Computed values

Compound; Space group; System; Functional; Remark; EA [eV]; experiment
ordered HfSTe0.75Se0.25; -; ultrathin sheet; DFT-HSE06; -; 4.91; -
orthorhombic magnesium germanium nitride; -; (100) surface, 13.7 Å thick; DFT-PBEsol; -; 3.46; -
yttrium oxyiodide; P4/nmm; ultrathin sheet, 2L; PBE+D3(BJ); -; 2.76; -
B2 cesium bromide; -; (110) surface, 9.0 Å thick; HSE06@PBE; -; 1.06; -
zircon-type lutetium orthophosphate; I4_1/amd; (110) surface, 9.6 Å thick; DFT-PBE; -; 2.81; -
ordered Ga0.2Al0.8Sb; Imm2; (100) surface, 8.7 Å thick; rev-vdW-DF2; -; 4.13; -
Ge2SSe; P21/m; sheet, 3 layers; r2SCAN+rVV10; -; 3.57; -
ordered In0.5Ga0.5Se0.75S0.25; -; ultrathin sheet; DFT-PBEsol; doubtful; 4.46; -
ordered Hf0.5Zr0.5Se2; -; ultrathin sheet; DFT-PBE; -; 5.08; -
Cd2 S1 Te2 Zn1; Cm; (010) surface, 4.4 Å thick; DFT-PBE; -; 3.46; -
Ga1 In1 S3; C2/m; (100) surface, 8.0 Å thick; DFT-HSE06; -; 4.88; -
Hf1 S4 Sn1; Imma; (110) surface, 5.2 Å thick; DFT (LDA); -; 5.07; -
2H-WSSe; -; ultrathin sheet, 3L; DFT (LDA); doubtful; 5.55; -
ordered SnS0.5Se0.5; Amm2; ultrathin sheet, 4L; rev-vdW-DF2; doubtful; 4.04; -
ordered In0.5Al0.5P; P-4m2; (100) surface, 6.0 Å thick; optB86b-vdW; -; 4.95; -
Al1 N3 Sc2; Cmcm; (001) surface, 4.3 Å thick; DFT (LDA); -; 2.78; -
monoclinic GaAlO3; C2/m; (100) surface, 17.5 Å film; HSE06@PBE; -; 3.16; -
scheelite thorium germanate; -; (001) surface, 5.7 Å thick; DFT-r2SCAN; -; 2.48; -
SnGe4SeTe4; R3m; (11-20) surface, 6.3 Å film; TPSS; -; 4.24; -
Pt1 S2 Se2 Sn1; Pm; ultrathin sheet, 2L; PBE+D3(BJ); doubtful; 4.45; -
1T-platinum diselenide; P-3m1; ultrathin sheet, 1-layer; DFT (LDA); -; 4.54; -
Ge1 N2 O1 Si1; P2_1; (100) surface, 14.3 Å thick; HSE06@PBE; -; 3.02; -
tetragonal SrTiO3; I4/mcm; (100) surface, 11.0 Å film; DFT (LDA); -; 4.11; SrTiO3 (perovskite, Pm-3m): electron affinity = 4.1 eV
ordered Hf0.5Ti0.5O2; I-4m2; (100) surface, 5.8 Å thick; DFT-PBE; -; 3.98; -